Calculated properties

formula, symmetry, case, theory, remark, result
SiO2 (silicon dioxide), P3121, "α-quartz structure, in tension along [0001], other stresses relaxed", r²SCAN, "past the peak, where the crystal may have given way; past the first instability in r2SCAN", strain energy (at 48.8% tensile strain) 1206.1 meV/atom
AlN (aluminium nitride), P63mc, "ordered alloy with Y substituting for 1 of 2 Al atoms, wurtzite structure, neutral AlYN2 cell of symmetry P3m1, Y fills whole (0001) planes, in tension along [0001], other stresses relaxed", r²SCAN, -, strain energy (at 1% tensile strain) 0.6 meV/atom; strain energy (at 2.5% tensile strain) 4.1 meV/atom; strain energy (at 5% tensile strain) 17.5 meV/atom; strain energy (at 7.5% tensile strain) 40.8 meV/atom; strain energy (at 10% tensile strain) 74.0 meV/atom; strain energy (at 12.5% tensile strain) 116.2 meV/atom
Rh (metallic rhodium), Fm-3m, "in compression along [111], other stresses relaxed", r²SCAN, "run without spin, though a magnetic state lies lower at the highest stress", strain energy (at 0.8% compressive strain) 1.3 meV/atom; strain energy (at 2% compressive strain) 8.6 meV/atom; strain energy (at 4% compressive strain) 36.2 meV/atom; strain energy (at 6% compressive strain) 85.2 meV/atom; strain energy (at 8% compressive strain) 157.0 meV/atom; strain energy (at 10% compressive strain) 252.3 meV/atom
TaAl3 (tantalum trialuminide), I4/mmm, "D022 structure, in tension along [110], other stresses relaxed", r²SCAN, -, strain energy (at 15% tensile strain) 223.8 meV/atom; strain energy (at 17.5% tensile strain) 282.7 meV/atom; strain energy (at 20% tensile strain) 341.6 meV/atom; strain energy (at 22.5% tensile strain) 398.1 meV/atom
Al2O3 (aluminium oxide), R-3c, "corundum-type structure, in compression along [0001], other stresses relaxed", r²SCAN, -, strain energy (at 0.8% compressive strain) 0.8 meV/atom; strain energy (at 2% compressive strain) 5.0 meV/atom; strain energy (at 4% compressive strain) 20.1 meV/atom; strain energy (at 6% compressive strain) 45.7 meV/atom; strain energy (at 8% compressive strain) 82.2 meV/atom; strain energy (at 10% compressive strain) 129.7 meV/atom
SiC, P63mc, "4H polytype, in uniaxial strain normal to (0001), lateral lattice held", r²SCAN, -, strain energy (at 16.5% tensile strain) 347.5 meV/atom; strain energy (at 18% tensile strain) 391.9 meV/atom
WSi2, I4/mmm, "C11b structure, in tension along [100], other stresses relaxed", r²SCAN, past the first instability in r2SCAN, strain energy (at 15% tensile strain) 289.9 meV/atom; strain energy (at 15.7% tensile strain) 311.0 meV/atom; strain energy (at 16.2% tensile strain) 329.9 meV/atom; strain energy (at 16.9% tensile strain) 349.6 meV/atom; strain energy (at 17.5% tensile strain) 368.5 meV/atom
TaN (tantalum mononitride), P-6m2, "WC-type structure, in compression along [0001], other stresses relaxed", r²SCAN, -, strain energy (at 0.8% compressive strain) 1.8 meV/atom; strain energy (at 2% compressive strain) 11.4 meV/atom; strain energy (at 4% compressive strain) 47.2 meV/atom; strain energy (at 6% compressive strain) 110.4 meV/atom; strain energy (at 8% compressive strain) 204.6 meV/atom; strain energy (at 10% compressive strain) 333.5 meV/atom
Nb, Im-3m, "in shear on (110) along [1-11], other stresses relaxed", r²SCAN, the structure may change to another form before the highest stress, strain energy (at 17.5% shear strain) 55.0 meV/atom; strain energy (at 21% shear strain) 82.0 meV/atom; strain energy (at 22.8% shear strain) 96.2 meV/atom; strain energy (at 24.5% shear strain) 110.0 meV/atom
Si (elemental silicon), Fd-3m, "ordered alloy with Ge substituting for 1 of 32 Si atoms, neutral Si31Ge cell of symmetry I-43m, in shear on (111) along [11-2], other stresses relaxed", r²SCAN, -, strain energy (at 1.4% shear strain) 0.7 meV/atom; strain energy (at 3.5% shear strain) 4.5 meV/atom; strain energy (at 7% shear strain) 17.6 meV/atom; strain energy (at 10.5% shear strain) 38.3 meV/atom; strain energy (at 14% shear strain) 65.1 meV/atom; strain energy (at 17.5% shear strain) 97.0 meV/atom
C, Fd-3m, "in shear on (001) along [100], other stresses relaxed", r²SCAN, -, strain energy (at 21% shear strain) 424.9 meV/atom; strain energy (at 24.5% shear strain) 563.1 meV/atom; strain energy (at 28% shear strain) 712.7 meV/atom
Cu (copper), Fm-3m, in hydrostatic tension, r²SCAN, -, strain energy (at 12% mean linear strain) 468.1 meV/atom; strain energy (at 14% mean linear strain) 594.1 meV/atom; strain energy (at 16% mean linear strain) 724.9 meV/atom; strain energy (at 18% mean linear strain) 858.0 meV/atom